{"formula": "BeSnF4", "sg": "P4/n", "xc": "rev-vdW-DF2", "calculated band gap Eg [eV]": 4.20}
{"formula": "MnTaN2", "sg": "R-3m", "xc": "r2SCAN meta-GGA", "ΔHf [eV/atom]": -0.88}
{"formula": "InSnGeTe", "sg": "P-3m1", "xc": "r2SCAN meta-GGA", "ΔHf [eV/atom]": -0.23}
{"formula": "CsSbBr6", "sg": "R-3m", "xc": "r²SCAN+rVV10", "net magnetic moment μ [μ_B/atom]": 0.00}
{"formula": "Sc2BC2", "sg": "I4/mmm", "xc": "r²SCAN+rVV10", "shear modulus μ [GPa]": 79, "Young modulus [GPa]": 202}
{"formula": "CaSbO2Cl", "sg": "Cmcm", "xc": "r2SCAN meta-GGA", "crystallographic density Dx [g/cm3]": 4.42, "energy relative to competing phases [meV atom⁻¹]": -39, "atomization energy per atom [eV/atom]": 4.60}
{"formula": "CaFeCrO4", "sg": "Imma", "xc": "GGA-PBE", "calculated smallest direct gap [eV]": 0.61}
{"formula": "Mn5O4F2", "sg": "P-4m2", "xc": "r²SCAN+U", "cell volume per atom [Å³/atom]": 13.2}
{"formula": "V2Zn4O", "sg": "P-3m1", "xc": "r2SCAN meta-GGA", "shear modulus μ [GPa]": 76, "Young modulus [GPa]": 187}
{"formula": "MgNiTiO4", "sg": "Imma", "xc": "r²SCAN+U", "largest altermagnetic band splitting [eV]": 0.29, "average altermagnetic (AM) splitting of opposite-spin bands [eV]": 0.041, "stabilization energy of the best altermagnetic state over the best non-altermagnetic state [meV per magnetic atom]": 25.8}
{"formula": "RbAsCl6", "sg": "R-3m", "xc": "DD-r²SCANH with spin-orbit coupling", "DD-r2SCANH minimum direct gap minus fundamental gap [eV]": 0.00}
{"formula": "TiP", "sg": "P6_3/mmc", "lab value": "density = 4.27 g/cm³ (X-ray)", "xc": "r2SCAN meta-GGA", "crystallographic density Dx [g/cm3]": 4.23, "energy relative to competing phases [meV atom⁻¹]": -177, "atomization energy per atom [eV/atom]": 5.35, "density of states at the Fermi level [per eV per atom]": 0.39}